Calculated properties

| compound | system | theory | remark | result |
|---|---|---|---|---|
| pristine W(110) | MoCl5 adsorbed on a full inhibitor layer of hexafluoroacetylacetone (enol) (bound by Hhfac → C5HO2F6* + ½ H2; 2.0 per nm²), less one molecule per cell,, 1.48 nm² of surface per supercell | transition-state theory on rev-vdW-DF2//r2SCAN+rVV10 | not checked against measurements; with estimated vibrations | Arrhenius E_a for molecular desorption at 400 °C 5.11 eV; decadic logarithm of the molecular desorption rate constant in s⁻¹ at 250 °C -30.6; decadic logarithm of the molecular desorption rate constant in s⁻¹ at 400 °C -19.6; decadic logarithm of the molecular desorption rate constant in s⁻¹ at 550 °C -12.6 |
| OH-terminated m-HfO2(-111) (terminal OH: 2.3 nm⁻², bridging OH: 2.3 nm⁻²) | surface O atom (bonded to 3 Hf, and to Hf of the adsorbate; 1.2 Å below the adsorbate-free surface's top heavy atom) beside the adsorbed product of the step O-H* + Hf(MeCp)2Me(OMe) → O-Hf(MeCp)Me(OMe)* + MeCpH, adsorbate coverage of 0.76 per nm² | PBEsol ΔSCF on r2SCAN+rVV10 geometries | its lab check passed, but had no case like this; the product may have lower forms | O 1s XPS binding energy referred to the vacuum level of the surface before adsorption and calibrated to a single measured peak 535.33 eV; O 1s core-level shift with respect to the substrate line -0.02 eV |
| gas-phase dissociation TaF5(NMe3)⁻ → TaF5⁻ + NMe3 | - | ωB97M-V//ωB97X-D3(BJ) | not checked against measurements | D(0 K) 0.80 eV |
| one F atom replacing one O atom in amorphous In-Ga oxide (In:Ga atomic ratio 1:1) | - | DFT (r2SCAN) | a learned potential made the glass; not checked against measurements; the sites that gave a value needn't be typical | site-to-site standard deviation of the oxygen vacancy filling energy (from ½F2, charge 0 → +1, E_F at the conduction band minimum) 0.42 eV; site-to-site standard deviation of the oxygen vacancy filling energy (from ½F2, charge +2 → +1, E_F at the conduction band minimum) 0.60 eV |
| second intermediate in the aqueous cleavage of the Si-Si bond of Si(SiH3)2(OH)-SiH3 (a cluster model of silicon) by OH⁻ | 1 further explicit water, etchant at 1 mol/L, associative path; at this point: with the bond broken and a new group on the center | ωB97M-V/SMD//B3LYP-D4 | - | intrinsic atomic orbital (IAO) charge on the Si center 1.06 e; charge of the departing Si atom in the intrinsic atomic orbital basis -0.26 e |
| amorphous carbon-doped silicon oxide (SiCOH) with a methyl/Si molar ratio of two thirds (represented by Si27C18O45H54) | one triplet O2 molecule, single-cell bottleneck, center-to-nearest-atom distance 1.84 Å in the pristine glass, closest approach 2.23 Å between O and H | r2SCAN+rVV10 | not checked against measurements; the glass is a bond-switching model; the search can miss sites where the gas takes an electron or reacts | energy barrier for permeation from the gas phase to the highest saddle point on the most favourable path through the glass 0.32 eV; migration barrier from the lowest-energy site to the highest saddle point on the most favorable path through the glass 0.54 eV; ZPE correction to the permeation barrier 0.04 eV |
| clean RuAl(110) surface | surface Ru atom (bonded to 6 Al and 4 Ru, and to Cl of the adsorbate; 0.2 Å above the adsorbate-free surface's top heavy atom; one of 4 alike) beside intact adsorbed WCl5, adsorbate coverage of 1.00 per nm² | r2SCAN+rVV10 | at best metastable, as a reacted form is lower | shortest Ru–Al bond length 2.55 angstrom; max. Ru-Al bond distance 2.71 angstrom; smallest bonded Ru–Ru distance 3.00 angstrom; largest bonded Ru–Ru distance 3.13 angstrom; surface–adsorbate Ru–Cl bond length 2.37 angstrom |
| Br_Rh in RhAl(110) (Al/Rh-terminated, site depth 2.3 Å) | - | BEEF-vdW on rescaled rev-vdW-DF2 geometries | the same calculation in rev-vdW-DF2 missed its lab check on pure metals; metastable, as the impurity lies over 1 eV lower away from the site | E_sub (Br from HBr(g) − ½H2(g), Rh to Rh(s)) 5.11 eV; segregation energy ΔE_seg referenced to a like site 4.3 Å beneath the surface (negative values favour this site) -1.06 eV |
| bare monoclinic ZrO2(-111) | surface Zr atom (bonded to 6 O, and to Cl of the adsorbate; 1.3 Å below the adsorbate-free surface's top heavy atom; one of 2 alike) beside reacted Cl2 (split into Cl (on O) and Cl (on Zr)), coverage 0.75 per nm² | PBEsol ΔSCF on r2SCAN+rVV10 geometries | its lab check passed, but had no case like this; other products may be lower; less sure for a transition metal in a compound | Zr 3d5/2 core-level shift with respect to the substrate line 0.07 eV |
| the gas-phase dissociation Si(OEt)3 → Si(OEt)2 + OEt | - | B2GP-PLYP-D3(BJ)//ωB97X-D3(BJ) | not checked against measurements; a structure keeps a stray imaginary mode | energy required to break the bond at T = 0 K 2.85 eV |
| amorphous In-Zn-O with In:Zn = 1:1 | Zn atom (bonded to 4 O; 3.43 Å from the defect) at an O vacancy (charge 0; the missing O was bonded to 3 In and 1 Zn; nearest metals Zn at 1.8 Å, In at 2.0 Å, In at 2.5 Å, In at 2.7 Å and Zn at 2.8 Å) | HSE06 on r2SCAN geometries | such values missed their lab check; a learned potential made the glass | C_Q(⁶⁷Zn) -28.9 MHz |
| single W adatom on one layer of pseudomorphic Nb on Mo(110) | - | transition-state theory on r2SCAN+rVV10 | not checked against measurements; the added element's arrangement is assumed | k_hop per path along the easiest direction (T = 25 °C) 230000 s⁻¹; k_hop per path along the easiest direction (T = 100 °C) 5.2e+06 s⁻¹; k_hop per path along the easiest direction (T = 250 °C) 1.9e+08 s⁻¹; k_hop per path along the easiest direction (T = 400 °C) 1.4e+09 s⁻¹ |
| diamond cubic Si | Cr at an interstitial site (Cr_i), q = +1, S = 5/2, approximately T_d symmetry | PBEsol on HSE06 geometries | - | sum of Cr atomic spin populations 3.28 electrons; sum of Si atomic spin populations 1.72 electrons |
| CoCl2 + C2H4 dissociation channel of the isolated CoCl2(C2H4) molecule | - | r2SCAN-D4//ωB97X-D3(BJ) | not checked against measurements | energy required to break the bond at T = 0 K 0.66 eV |
| cyclo-C(CC)CCC(CH3)(O)CHCH_ads at the Ru(10-11) surface | - | RPBE//rev-vdW-DF2 | the same calculation in rev-vdW-DF2 missed its lab check | reaction energy to form it from the gases CH4, H2O and H2 12.68 eV |
| gas-phase dissociative ionization e⁻ + AgMe → Ag + CH3⁺ + 2 e⁻ | - | CCSD(T)//ωB97X-D3(BJ) | not checked against measurements | thermodynamic threshold energy at 0 K 11.66 eV |